{"formula": "amorphous SrTiO3", "case": "interstitial Al", "xc": "HSE", "remark": "this method failed its lab check; a learned potential made the glass; the carrier often lies away from the defect", "σ of ε(+3/+2) − E_VBM over sites [eV]": 0.31, "σ of ε(+2/+1) − E_VBM over sites [eV]": 0.17, "σ of ε(+3/+1) − E_VBM over sites [eV]": 0.10}
{"formula": "amorphous InGaZnO4", "case": "niobium-on-gallium substitution", "xc": "HSE", "remark": "this method failed its lab check; a learned potential made the glass; only 2 of 6 sites gave a value", "σ of ε(+2/0) − E_VBM over sites [eV]": 0.07}
{"formula": "a-Hf33.33O66.67 (at.%)", "case": "Ca on the Hf site", "xc": "HSE", "remark": "this method failed its lab check; a learned potential made the glass", "σ of ε(0/-1) − E_VBM over sites [eV]": 0.36, "σ of ε(-1/-2) − E_VBM over sites [eV]": 0.22, "σ of ε(0/-2) − E_VBM over sites [eV]": 0.20}
{"formula": "amorphous TiO2", "case": "C on O's site", "xc": "HSE", "remark": "this method failed its lab check; a learned potential made the glass", "σ of ε(+2/+1) − E_VBM over sites [eV]": 0.31, "σ of ε(+2/0) − E_VBM over sites [eV]": 0.18, "σ of ε(+2/-2) − E_VBM over sites [eV]": 0.11}
{"formula": "a-Si36.36N18.18O45.45 (at.%)", "case": "C on the N site", "xc": "HSE", "remark": "this method failed its lab check in oxides; a learned potential made the glass; HSE06 spreads holes too much in silica", "σ of ε(+1/0) − E_VBM over sites [eV]": 0.62, "σ of ε(0/-1) − E_VBM over sites [eV]": 0.46}
{"formula": "amorphous Ga2O3", "case": "Cu on Ga's site", "xc": "HSE", "remark": "this method failed its lab check; a learned potential made the glass", "σ of ε(0/-1) − E_VBM over sites [eV]": 0.25}
{"formula": "a-Hf18.18Si18.18N18.18O45.45 (at.%)", "case": "N vacancy", "xc": "HSE", "remark": "this method failed its lab check in oxides; a learned potential made the glass", "σ of ε(+2/+1) − E_VBM over sites [eV]": 0.50}